Computed values

r²SCAN run on Ni7PtSn8 [P-3m1], uniaxial strain ε = -1.5% along [1-100] finished: mean transverse strain = 0.515 %
r²SCAN+D3(BJ) run on NbW3Se6Te2 [P-6m2], -0.8% uniaxial strain along [1-100] finished: mean transverse strain = 0.336 %
PBEsol run on AlGaN2 [P3m1], +2.4% uniaxial strain along [0001] finished: mean transverse strain = -0.431 %
r²SCAN run on ZrNbSi2Bi2 [P4mm], uniaxial strain ε = -2.4% along [001] finished: mean transverse strain = 0.688 %
r²SCAN run on Ti2Ag [I4/mmm], uniaxial strain ε = -0.75% along [001] finished: mean transverse strain = 0.319 %
r²SCAN run on In3Al2P2Sb3 [R3m], uniaxial strain ε = +2.4% along [1-100] finished: mean transverse strain = -0.587 %
r²SCAN run on MgZr2Mo [P4/mmm], uniaxial strain ε = +1.5% along [001] finished: mean transverse strain = -0.366 %
r²SCAN run on PdNiSn4 [P4/mmm], uniaxial strain ε = +0.75% along [001] finished: mean transverse strain = -0.232 %
HSE06 run on ilmenite-type LiNbO3 [R-3], uniaxial strain ε = +0.75% along [1-100] finished: mean transverse strain = -0.211 %
r²SCAN run on Ru4Pd4Ni [I4/mmm], uniaxial strain ε = +2% along [001] finished: mean transverse strain = -0.684 %
r²SCAN run on Au8In [I4/mmm], uniaxial strain ε = -1.5% along [110] finished: mean transverse strain = 0.733 %
r²SCAN run on La2Fe2O3S2 [I4/mmm], uniaxial strain ε = +1.2% along [110] finished: mean transverse strain = -0.396 %
r²SCAN+rVV10 run on SnGe3Se2Te2 [R3m], uniaxial strain ε = -0.75% along [1-100] finished: mean transverse strain = 0.278 %
r²SCAN run on scheelite CaWO4, uniaxial strain ε = +1.5% along [001] finished: mean transverse strain = -0.313 %
r²SCAN run on LaZn3Al [I4mm], -1.6% uniaxial strain along [110] finished: mean transverse strain = 0.452 %
r²SCAN run on Sn3SeTe2 [I4/mmm], uniaxial strain ε = +1.5% along [001] finished: mean transverse strain = -0.092 %
r²SCAN run on Hf8NiPd [P4/mmm], +1% uniaxial strain along [110] finished: mean transverse strain = -0.368 %
PBEsol run on FeCuGa2 [P4/mmm], uniaxial strain ε = +2.4% along [001] finished: mean transverse strain = -0.921 %
r²SCAN run on Si3Ge6C [R3m], +1% uniaxial strain along [0001] finished: mean transverse strain = -0.162 %
r²SCAN run on Ga4AlN2As3 [R3m], uniaxial strain ε = +2% along [1-100] finished: mean transverse strain = -0.614 %
r²SCAN+D3(BJ) run on β-InSe [P63/mmc], uniaxial strain ε = +2% along [0001] finished: mean transverse strain = -0.199 %
r²SCAN run on MgZnMo2N4 [P-3m1], uniaxial strain ε = -1.2% along [0001] finished: mean transverse strain = 0.161 %
r²SCAN run on Mo2Ga2C [P63/mmc], +1.6% uniaxial strain along [0001] finished: mean transverse strain = -0.599 %
r²SCAN run on V5MnSi2 [P-4m2], uniaxial strain ε = +1.5% along [001] finished: mean transverse strain = -0.295 %